Calculated properties

r2SCAN meta-GGA gives α-Ga4GeO8 (at 300 K) a v_median of heat carriers along the axis of smallest κ of 2.7 km/s and a median phonon lifetime (heat-carrying modes, minimum-κ direction) of 19 ps.

r2SCAN+rVV10 predicts that monoclinic Sn5Se7 (tin selenide) [C2/m] (at 300 K) has a median speed of heat-carrying phonons along the highest-κ direction of 1.2 km/s and a median lifetime of phonons carrying heat along the best-conducting direction of 4.1 ps.

r2SCAN+rVV10 predicts that monoclinic SiS2 [P2_1/c] (at 300 K) has a median speed of heat-carrying phonons along the highest-κ direction of 2.2 km/s and a median lifetime of phonons carrying heat along the best-conducting direction of 9.5 ps.

r2SCAN+rVV10 predicts that trigonal In2CrTe4 (indium chromium telluride) [P-3m1] (at 300 K) has a median speed of heat-carrying phonons along the highest-κ direction of 1.2 km/s and a median lifetime of phonons carrying heat along the best-conducting direction of 20 ps.

r2SCAN meta-GGA predicts that orthorhombic Pb2OClF [Cmme] (at 300 K) has a median speed of heat-carrying phonons along the highest-κ direction of 1.4 km/s and a median lifetime of phonons carrying heat along the best-conducting direction of 5.1 ps.

r2SCAN meta-GGA gives hexagonal Hf5Si3 (hafnium silicide) [P6_3/mcm] (at 300 K) a v_median of heat carriers along the axis of smallest κ of 1.9 km/s and a median phonon lifetime (heat-carrying modes, minimum-κ direction) of 62 ps.

r2SCAN meta-GGA predicts that orthorhombic SrSc2S4 (strontium scandium sulfide) [Pnma] (at 300 K) has a median speed of heat-carrying phonons along the highest-κ direction of 2.0 km/s and a median lifetime of phonons carrying heat along the best-conducting direction of 5.1 ps.

r2SCAN+rVV10 gives MgHgSe2 [P3m1] (at 300 K) a median speed of heat-carrying phonons along the highest-κ direction of 1.5 km/s and a median lifetime of phonons carrying heat along the best-conducting direction of 4.6 ps.

r2SCAN+rVV10 gives trigonal Ga2Ca2Se2S3 [P-3m1] (at 300 K) a median speed of heat-carrying phonons along the highest-κ direction of 2.0 km/s and a median lifetime of phonons carrying heat along the best-conducting direction of 20 ps.

r2SCAN+rVV10 gives orthorhombic Al2SrSe2S2 [Cccm] (at 600 K) a median speed of heat-carrying phonons along the highest-κ direction of 1.8 km/s and a median lifetime of phonons carrying heat along the best-conducting direction of 3.8 ps.

r2SCAN+rVV10 gives rhombohedral MgGa2Te4 (magnesium gallium telluride) [R-3m] (at 600 K) a v_median of heat carriers along the axis of smallest κ of 1.5 km/s and a median phonon lifetime (heat-carrying modes, minimum-κ direction) of 59 ps.

r2SCAN meta-GGA predicts that NaCaLaH6 [P3] (at 300 K) has a v_median of heat carriers along the axis of smallest κ of 1.4 km/s and a median phonon lifetime (heat-carrying modes, minimum-κ direction) of 2.0 ps.

r2SCAN+rVV10 gives InGeTe3 [R-3] (at 300 K) a v_median of heat carriers along the axis of smallest κ of 1.1 km/s and a median phonon lifetime (heat-carrying modes, minimum-κ direction) of 51 ps.

r2SCAN+U predicts that orthorhombic Cu2CoO3 (copper cobalt oxide) [Pmmn] (at 600 K) has a median speed of heat-carrying phonons along the highest-κ direction of 2.6 km/s and a median lifetime of phonons carrying heat along the best-conducting direction of 2.4 ps.

r2SCAN+rVV10 gives monoclinic MnAsS4 [C2/m] (at 300 K) a v_median of heat carriers along the axis of smallest κ of 1.7 km/s and a median phonon lifetime (heat-carrying modes, minimum-κ direction) of 62 ps.

r2SCAN+rVV10 predicts that tetragonal In2AgAsS2 [I-4m2] (at 300 K) has a v_median of heat carriers along the axis of smallest κ of 1.4 km/s and a median phonon lifetime (heat-carrying modes, minimum-κ direction) of 19 ps.

r2SCAN+rVV10 predicts that 3R-MoSeS [R3m] (at 600 K) has a v_median of heat carriers along the axis of smallest κ of 1.5 km/s and a median phonon lifetime (heat-carrying modes, minimum-κ direction) of 51 ps.

r2SCAN meta-GGA gives trigonal CaGeSeO6 [P312] (at 300 K) a median speed of heat-carrying phonons along the highest-κ direction of 3.2 km/s and a median lifetime of phonons carrying heat along the best-conducting direction of 9.8 ps.

r2SCAN+rVV10 predicts that 1T-ZrSe2 (at 600 K) has a median speed of heat-carrying phonons along the highest-κ direction of 2.3 km/s and a median lifetime of phonons carrying heat along the best-conducting direction of 7.4 ps.

r2SCAN+rVV10 gives L-SbOF (at 300 K) a v_median of heat carriers along the axis of smallest κ of 1.3 km/s and a median phonon lifetime (heat-carrying modes, minimum-κ direction) of 10 ps.

r2SCAN meta-GGA gives triclinic AgV2O6 (silver vanadium oxide) [P-1] (at 300 K) a median speed of heat-carrying phonons along the highest-κ direction of 2.3 km/s and a median lifetime of phonons carrying heat along the best-conducting direction of 3.0 ps.

r2SCAN+rVV10 gives orthorhombic Ba2MgBiAs (barium magnesium bismuth arsenide) [Cmc2_1] (at 600 K) a median speed of heat-carrying phonons along the highest-κ direction of 1.3 km/s and a median lifetime of phonons carrying heat along the best-conducting direction of 7.5 ps.

r2SCAN+rVV10 gives rhombohedral MoTeS [R3m] (at 300 K) a median speed of heat-carrying phonons along the highest-κ direction of 2.3 km/s and a median lifetime of phonons carrying heat along the best-conducting direction of 34 ps.

r2SCAN+U+rVV10 gives rhombohedral Co3MnO8 (cobalt manganese oxide) [R-3m] (at 600 K) a v_median of heat carriers along the axis of smallest κ of 1.4 km/s and a median phonon lifetime (heat-carrying modes, minimum-κ direction) of 13 ps.